## alpha-quartz SiO2 [P3221], As on O's site, net spin 1 μB at charge 0 and 0 μB at charge -1
r2SCAN results
remark: a lower state was found; such energies were too low in their lab check
classical (Franck-Condon) emission energy for radiative electron capture at charge 0: 1.38 eV
vertical defect-to-conduction-band transition energy, initial charge -1: 3.28 eV
vertical emission energy for radiative hole capture at charge state -1: 3.32 eV
vertical hole photoionization energy of the defect in charge state 0: 5.23 eV